thallium scandium indium bromide Tl2ScInBr6 (R-3) / r²SCAN+rVV10 / Vzz(Tl): 4.01 ×10²¹ V/m² / asymmetry parameter η of the Tl EFG tensor: 0.00 / Vzz(Sc): 0.23 ×10²¹ V/m² / asymmetry parameter η of the Sc EFG tensor: 0.00 / Sc NQCC (absolute value): 1.21 MHz / position of the highest-frequency peak in the scandium NQR spectrum: 0.260 MHz